Simulation summary

| formula | theory | remark | segregation energy from the Ir lattice interior, most stable bulk site as reference (negative = stable segregation) [eV] |
|---|---|---|---|
| C migration along the fcc Ir Σ11 (113)[11̄0] symmetric tilt GB | DFT (PBEsol) | the same calculation in r2SCAN missed its lab check | -0.66 |